Simulation summary

TiMoCN (P4mm) was studied in r²SCAN, where its cell volume per atom equals 10 Å3/atom.
Within r²SCAN, Pt2Ti2GeSi (P-4m2) (remark: doubtful) is found to have an average electron effective mass of 0.58 m_e.
FeSi-type RuGe (+2% uniaxial deformation along [111]) was studied in r²SCAN, where its cell volume per atom equals 14 Å3/atom.
NbPtIr4 (F-43m) was studied in r2SCAN-L, where its computed bandgap equals 0.0 eV.
GaZn2AgS4 (I-42m) was studied in r²SCAN, where its harmonic average of the effective mass of holes over crystal directions equals 0.602 m_e.
InScY2N4 (Pmmm) was studied in GGA-PBEsol, where its average electron effective mass equals 0.21 m_e.
Within r²SCAN, MgCaSrP2 (Cmc21) is found to have a cell volume per atom of 25 Å3/atom.
GaCuCaSr (R3m) was studied in SevenNet-l3i5 (machine-learned potential) (remark: without LO-TO splitting), where its maximum zone-center phonon frequency (no LO-TO splitting) equals 188 cm-1.
Within HISS, AuFe4Zr (F-43m) (-0.5% (001) biaxial strain) is found to have a cell volume per atom of 15 Å3/atom.
KLiZnO2 (P3m1) was studied in GGA-PBEsol, where its elastic stiffness constant C13 equals 42.67 GPa, its elastic stiffness constant C33 equals 149.0 GPa, its elastic stiffness constant C44 equals 43.82 GPa, its Hill-averaged Poisson ratio equals 0.256, its longitudinal sound velocity v_l (polycrystalline) equals 5.974 km s⁻¹ and its polycrystalline shear wave velocity equals 3.422 km s⁻¹.
Within GGA-PBEsol, Ga3CdBa (I-4m2) is found to have a lowest zone-centre optic mode frequency (negative when imaginary) of 58.42 cm-1.
PdNiGe (P4/nmm) was studied in GGA-PBEsol, where its phonon-induced electrical resistivity parallel to the basal plane at 300 K equals 11.59 μΩ cm, its ρ_c (phonon-limited, 300 K) equals 12.48 μΩ cm, its electron-phonon coupling constant λ equals 0.119 and its mean free path of electrons at 300 K equals 25.30 nm.
Nb4Mo3Pt (Pmmm) (+4.5% biaxial strain in the (001) plane, other dimensions held) was studied in r²SCAN (remark: without LO-TO splitting), where its maximum zone-center phonon frequency (no LO-TO splitting) equals 218 cm-1.
MoW3Se8 (P-6m2) (+1.2% (0001) biaxial strain) was studied in r2SCAN+rVV10, where its ΔE vs. the undeformed cell equals 4.305 meV atom⁻¹ and its half-trace of the in-plane stress tensor (compression negative) equals 2.730 GPa.
Within HISS, SnRuMg (Pmmm) is found to have a N(E) within ~0.2 eV of E_F of 0.332 states/eV per atom, a ⟨v_F⟩ of 8.778 10⁵ m/s, a Hill shear modulus of 59.45 GPa, a polycrystalline Young's modulus (Hill) of 150.8 GPa, a Hill-averaged Poisson ratio of 0.269 and a longitudinal sound velocity v_l (polycrystalline) of 5.267 km s⁻¹.
Ru4Al3Ge (P4/mmm) was studied in r²SCAN, where its cell volume per atom equals 13 Å3/atom.
Ni2Pt7 (P-31m) (under 2.5 GPa) was studied in PET-OMat-S (machine-learned potential) (remark: without LO-TO splitting), where its maximum zone-center phonon frequency (no LO-TO splitting) equals 208 cm-1.
NbTlOBr4 (C2) was studied in HSE, where its computed bandgap equals 1.8 eV.
Within r2SCAN+D3(BJ), SbAlSe3 (R3m) is found to have a computed lowest direct bandgap of 0.851 eV.
AlZnAu2Mg (P3m1) was studied in GGA-PBEsol, where its bulk modulus B_0 equals 100 GPa.
In2B2NSb3 (P3m1) was studied in r²SCAN, where its computed bandgap equals 0.0 eV.
Within HSE, Hf2MoSiC4 (P3m1) (+2.25% uniaxial strain along [1-100], other dimensions held) is found to have a N(E) within ~0.2 eV of E_F of 0.205 states/eV per atom, a ΔE vs. the undeformed cell of 5.654 meV atom⁻¹ and a uniaxial stress σ (positive in tension) of 5.878 GPa.
Within PET-MAD-S 1.6 (machine-learned potential), Zn3AuSc4 (P4/mmm) is found to have a lowest zone-centre optic mode frequency (negative when imaginary) of 41.52 cm-1.
Within r²SCAN, ZrInF5 (Imm2) is found to have a volumetric mass density of 3.329 g/cm^3, a mean nearest-neighbour (NN) spacing of 2.088 angstrom, an a of 7.791 angstrom, a unit-cell edge length b of 9.174 angstrom, a unit cell dimension c of 4.201 angstrom and an average distance from the Zr site to its 6 nearest neighbors of 2.023 angstrom.